Within DFT (r2SCAN), LiBe4N3 (R-3m, rhombohedral) is found to have a formation energy of -1.11 eV/atom.
Within DFT (r2SCAN), Cu4MoO5 (P42nm, tetragonal) is found to have a formation energy of -1.10 eV/atom.
Within r2SCAN+rVV10, Be2(BO3)(OH) (C2, monoclinic) is found to have a formation energy of -2.52 eV/atom.
Within DFT (r2SCAN), CaBe2N2 (I4/mcm) is found to have a formation energy of -1.27 eV/atom.
La2YCuO5 (P31m) was studied in DFT (r2SCAN), where its formation energy equals -3.19 eV/atom.
Cr4Ga17Ge4 (I4/m, tetragonal) was studied in DFT (r2SCAN), where its formation energy equals 0.07 eV/atom.
CuV2S4 (Fd-3m) was studied in DFT (r2SCAN), where its formation energy equals -1.00 eV/atom.
Within DFT (r2SCAN), La3Hf4N3 (P312, trigonal) is found to have a formation energy of -1.05 eV/atom.
Within r2SCAN+rVV10, Bi2Zn2Mn3In4Te8 (Pmm2) is found to have a formation energy of -0.37 eV/atom.
Within DFT (r2SCAN), HfMo2Mn (P1, triclinic) is found to have a formation energy of -0.09 eV/atom.
ZrMo2O6 (P21/c) was studied in DFT (r2SCAN), where its formation energy equals -2.54 eV/atom.
Within r2SCAN+rVV10, Ag5Sb (P-62c) (no spin) is found to have a formation energy of 0.05 eV/atom.